Q: What does PBEsol ΔSCF on r2SCAN geometries give for interstitial H in CaF2 (space group Fm-3m) (charge +1, atom: Ca with 8 F at 2.21 to 2.54 Å and 1 H at 2.26 Å, 2.3 Å from the defect) (remark: such values missed their lab check, which had only other elements)?
A: The core-level Ca 2p binding-energy shift (relative to the perfect crystal) is 0.64 eV.